Computed values

[HSE06 hybrid DFT] threefold vacancy in HfO2, 5 nm on 3.35 nm of SiO2: binding energy = 0.000 eV